Calculated properties

crystal  space group  method  result
rhombohedral AlCdSbSe  R3m, No. 160  optB88-vdW  hole eff. mass (directional harmonic avg.) 0.149 m_0; arithmetic mean of the Voigt and Reuss shear moduli 21.52 GPa; Hill-averaged Young's modulus 55.94 GPa; stiffness matrix element C11 78.77 GPa; stiffness matrix element C12 30.44 GPa
monoclinic HgMg₃Te₄  Pm, No. 6  SevenNet-l3i5 (machine-learned potential)  bulk modulus B 31 GPa